Calculated properties

atomic Cl adsorbed on clean Cu(110), adsorbate surface density 0.93 × 10¹⁸ m⁻²
functional: RPBE
shortest bond from adsorbate Cl to surface Cu: 2.30 Å